Compound & Symmetry & System & Theory & Result \\
\hline
CdZn5SeTe5 & P3m1 & - & SCAN+rVV10 & calculated maximum bandgap in the neighbourhood of the Fermi energy 1.243 eV; calculated energy separation between the highest filled and lowest empty states 1.243 eV \\
ScMn$_{6}$GaGe$_{5}$ & P-6m2 & neutral Ge-site vacancy (site 1 of 4), supercell of 39 atoms & HSE06 hybrid DFT & DOS near E$_{F}$ (about ±0.4 eV) 0.332 states/eV per atom; spin polarisation in the vicinity of the Fermi level -20.02 %; highest spin moment of any atom 3.772 μ_B \\